Calculated properties

| compound | system | theory | result |
|---|---|---|---|
| aqueous first transition state for cleaving the Si-O bond of Si(OSiH3)2(OH)-OH (a SiO2 cluster) by acid hydrolysis involving H3O⁺ | 3 further explicit waters, etchant at 1 mol/L, associative path; at this point: Si-O forms | B3LYP-D4/C-PCM | Si(central)–O(leaving) bond length 1.751 Å; unsigned wavenumber of the imaginary mode 150 cm^-1; Si···O distance for the bond being formed 2.313 Å; angle between the incoming and leaving groups at the reaction center 176 ° |
| second transition state in the aqueous cleavage of the Si-O bond of Si(NH2)3-OSiH3 (a cluster model of silicon oxynitride) by HF with HCl | 3 further explicit waters, etchant at 1 mol/L, its parts already together, associative path; at this point: Si-O forms | B3LYP-D4/C-PCM | Si(central)–O(leaving) bond length 1.676 Å; unsigned wavenumber of the imaginary mode 80 cm^-1; Si···O distance for the bond being formed 2.638 Å; angle between the incoming and leaving groups at the reaction center 78 ° |
| the first intermediate in the aqueous cleavage of the Si-O bond of Si(OH)3-OAs(OH)2 (a cluster model of arsenic-doped oxide) by HF2⁻ with NH4⁺ | 3 further explicit waters, etchant at 1 mol/L, its parts already together, associative path; at this point: adduct | B3LYP-D4/C-PCM | Si(central)–O(leaving) bond length 1.664 Å; new Si–F bond length 1.745 Å; angle θ between the newly formed bond and the bond to the leaving group (LG) 92 ° |
| second intermediate in the aqueous cleavage of the Si-O bond of SiF3-OAl(OH)2(H2O) (a cluster model of a silicate of Al) by H3PO4 | 3 further explicit waters, etchant at 1 mol/L, associative path; at this point: adduct | B3LYP-D4/C-PCM | Si(central)–O(leaving) bond length 1.782 Å |
| third activated complex of the reaction in which HF splits the silicon–oxygen bond of Si(OH)2F-OSi(OH)3 (a cluster mimicking SiO2) in aqueous solution | 2 further explicit waters, etchant at 1 mol/L, associative path; at this point: Si-O breaks | B3LYP-D4/C-PCM | Si(central)–O(leaving) bond length 2.150 Å; unsigned wavenumber of the imaginary mode 83 cm^-1 |
| first intermediate in the aqueous cleavage of the Si-O bond of Si(NH2)3-OSiH3 (a cluster model of silicon oxynitride) by HO2⁻ (keeping its O-O bond) | 3 further explicit waters, etchant at 1 mol/L, associative path; at this point: adduct | B3LYP-D4/C-PCM | Si(central)–O(leaving) bond length 1.832 Å |
| first transition state in the aqueous cleavage of the Si-O bond of Si(OH)2F-OH by HF with H3PO4 | 3 further explicit waters, etchant at 1 mol/L, its parts already together, associative path; at this point: Si-F forms and H transfer | B3LYP-D4/C-PCM | Si(central)–O(leaving) bond length 1.639 Å; unsigned wavenumber of the imaginary mode 177 cm^-1; Si···F distance for the bond being formed 2.320 Å; angle between the incoming and leaving groups at the reaction center 85 ° |
| second transition state in the aqueous cleavage of the Si-O bond of Si(CH3)(OH)2-OSiH3 (a cluster model of a low-k organosilicate) by F⁻ | 6 further explicit waters, etchant at 1 mol/L, associative path; at this point: Si-O breaks | B3LYP-D4/C-PCM | Si(central)–O(leaving) bond length 2.303 Å; unsigned wavenumber of the imaginary mode 179 cm^-1 |
| the intermediate in the aqueous cleavage of the Si-O bond of SiH(SiH3)2-OH (a cluster model of silicon) by acid hydrolysis with H3O⁺ | 3 further explicit waters, etchant at 1 mol/L, associative path; at this point: adduct | B3LYP-D4/C-PCM | Si(central)–O(leaving) bond length 2.213 Å |
| first transition state in the aqueous cleavage of the Si-O bond of Si(CH3)(OH)2-OSiH3 (a cluster model of a low-k organosilicate) by acid hydrolysis with H3O⁺ | 2 further explicit waters, etchant at 1 mol/L, associative path; at this point: Si-O forms and H transfer | B3LYP-D4/C-PCM | Si(central)–O(leaving) bond length 1.809 Å; unsigned wavenumber of the imaginary mode 87 cm^-1; Si···O distance for the bond being formed 2.243 Å; angle between the incoming and leaving groups at the reaction center 172 ° |
| the second transition state in the aqueous cleavage of the Si-O bond of Si(OSiH3)3-OSiH3 (a cluster model of SiO2) by H2F3⁻ | 3 further explicit waters, etchant at 1 mol/L, associative path; at this point: H transfer | B3LYP-D4/C-PCM | Si(central)–O(leaving) bond length 1.869 Å; unsigned wavenumber of the imaginary mode 385 cm^-1 |
| second transition state in the aqueous cleavage of the Si-O bond of SiF3-OTi(OH)3 (a cluster model of a silicate of Ti) by HF with H3O⁺ | 3 further explicit waters, etchant at 1 mol/L, its parts already together, associative path; at this point: Si-O forms | B3LYP-D4/C-PCM | Si(central)–O(leaving) bond length 1.700 Å; unsigned wavenumber of the imaginary mode 80 cm^-1; Si···O distance for the bond being formed 2.841 Å; angle between the incoming and leaving groups at the reaction center 74 ° |
| fourth transition structure for aqueous hydrolysis of Si-O in Si(OSiH3)F2-OSiH3, as a cluster model of SiO2 | 2 further explicit waters, in pure water, associative path; at this point: Si-O breaks | B3LYP-D4/C-PCM | Si(central)–O(leaving) bond length 2.274 Å; unsigned wavenumber of the imaginary mode 150 cm^-1 |
| intermediate in the aqueous cleavage of the Si-O bond of Si(OH)3-OSi(NH2)3 (a cluster model of silicon oxynitride) by OH⁻ | 3 further explicit waters, etchant at 1 mol/L, associative path; at this point: adduct | B3LYP-D4/C-PCM | Si(central)–O(leaving) bond length 1.809 Å |
| gas-phase formation of Si(CH3)3(OCH2CH3) and HCl from SiCl(CH3)3 and CH3CH2OH by protonolysis | - | ωB97X-D3(BJ) | length of the newly formed Si–O bond in the first product 1.66 Å; Mayer bond order between the newly bonded Si and O atoms in the first product 1.13; q_Hirshfeld(Si) in product 1 0.43 e; d(H–Cl) of the new bond in the second product 1.28 Å; Mayer bond order of the new H-Cl bond in the second product 0.99 |
| TS1 for Si–O bond cleavage in Si(OSiH3)(OH)2-OSiH3 (SiO2 cluster model) by aqueous HF2⁻ | 4 further explicit waters, etchant at 1 mol/L, associative path; at this point: Si-F forms and H transfer | B3LYP-D4/C-PCM | Si(central)–O(leaving) bond length 1.681 Å; unsigned wavenumber of the imaginary mode 144 cm^-1; Si···F distance for the bond being formed 2.099 Å; angle between the incoming and leaving groups at the reaction center 176 ° |
| first transition state in the aqueous cleavage of the Si-O bond of Si(OH)3-OC2H5 (a cluster model of deposited SiO2) by water | 3 further explicit waters, in pure water, associative path; at this point: Si-O forms | B3LYP-D4/C-PCM | Si(central)–O(leaving) bond length 1.663 Å; unsigned wavenumber of the imaginary mode 94 cm^-1; Si···O distance for the bond being formed 2.176 Å; angle between the incoming and leaving groups at the reaction center 83 ° |
| intermediate in the aqueous cleavage of the Si-O bond of Si(OH)3-OTi(OH)3 (a cluster model of a silicate of Ti) by HF | 3 further explicit waters, etchant at 1 mol/L, associative path; at this point: adduct | B3LYP-D4/C-PCM | Si(central)–O(leaving) bond length 1.748 Å; new Si–F bond length 1.744 Å; angle θ between the newly formed bond and the bond to the leaving group (LG) 179 ° |
| second intermediate in the aqueous cleavage of the Si-O bond of Si(NH2)3-OSiH3 (a cluster model of silicon oxynitride) by two HF | 3 further explicit waters, etchant at 1 mol/L, its parts already together, associative path; at this point: adduct | B3LYP-D4/C-PCM | Si(central)–O(leaving) bond length 1.642 Å; new Si–F bond length 1.651 Å; angle θ between the newly formed bond and the bond to the leaving group (LG) 115 ° |